Simulation summary

LDA gives In2CuS4 (No. 227) an E_form of -0.58 eV per atom.